We ran HSE06 on the Zn_{In} defect in Hf6RuIn2 [P-62m] (substituted fraction x = 1/6) and found that its substitution energy is 0.54 eV.

When the V_{P}[0] defect (8-fold site) in Ba2MgP2 [Cmc21] (30-atom supercell, referenced to the pure elements) is calculated with r2SCAN, the formation enthalpy is 3.77 eV.

When Ba3NiRu2Ir3As6 [F222] is calculated with PET-OMat-S (machine-learned potential), the E_form is -0.66 eV/atom.

We ran r2SCAN+SOC on the V_{Si}[0] defect (site 1 of 3) in Ca2RhPt3Si4 [P-4m2] (40-atom supercell) and found that its electronic density of states near the Fermi level (within about 0.4 eV) is 0.411 states/eV per atom.